| formula | symmetry | case | functional | remark | result |
|---|---|---|---|---|---|
| fcc Cu | - | single lanthanum impurity atom | r²SCAN | it replaces Cu | solution energy E_sol (elemental solute reference) 2.29 eV; solution energy E_sol at solute saturation 3.36 eV; relaxation volume ΔV_rel 22.0 Å³ per solute atom; maximum binding energy between the solute and a neighbouring vacancy 1.58 eV |
| Chevrel-phase Mo3S4 | - | single copper impurity atom | r²SCAN | it replaces S; with a chemical potential of -1.47 eV for the replaced atom | solution energy E_sol (elemental solute reference) 1.61 eV |
| tetragonal DyTiGe | P4/nmm | single gallium impurity atom | r²SCAN | it replaces Ge; with a chemical potential of -2.39 eV for the replaced atom | solution energy E_sol (elemental solute reference) -1.41 eV |
| cubic Ta3Ni20B6 | Fm-3m | single scandium impurity atom | r²SCAN | it replaces Ta; with a chemical potential of -1.67 eV for the replaced atom | solution energy E_sol (elemental solute reference) -2.23 eV |
| tetragonal Zr2Cu | I4/mmm | single silicon impurity atom | r²SCAN | it replaces Cu; with a chemical potential of -0.38 eV for the replaced atom | solution energy E_sol (elemental solute reference) -1.23 eV |
| orthorhombic Y4C5 | Pbam | single iron impurity atom | r²SCAN | it replaces C; with a chemical potential of -0.58 eV for the replaced atom | solution energy E_sol (elemental solute reference) 2.47 eV |
| orthorhombic LaAsS | Pnma | single niobium impurity atom | r²SCAN | it replaces La; with a chemical potential of -4.53 eV for the replaced atom | solution energy E_sol (elemental solute reference) 0.19 eV |
| orthorhombic Sc2Te | Pnma | single silicon impurity atom | r²SCAN | it replaces Te; with a chemical potential of -2.72 eV for the replaced atom | solution energy E_sol (elemental solute reference) -2.26 eV |
| orthorhombic Mn3Sn2 | Pnma | single silicon impurity atom | r²SCAN | it replaces Sn; with a chemical potential of -0.08 eV for the replaced atom | solution energy E_sol (elemental solute reference) -0.02 eV |
| orthorhombic CoSe2 | - | single copper impurity atom | r²SCAN | it replaces Co; with a chemical potential of -1.01 eV for the replaced atom | solution energy E_sol (elemental solute reference) -0.19 eV |
| ε-Ag3Sn | - | single yttrium impurity atom | r²SCAN | it replaces Ag; with a chemical potential of 0.0 eV for the replaced atom | solution energy E_sol (elemental solute reference) -1.01 eV |
| FeB-type TiB | - | single aluminum impurity atom | r²SCAN | it replaces B; with a chemical potential of -1.79 eV for the replaced atom | solution energy E_sol (elemental solute reference) 1.30 eV |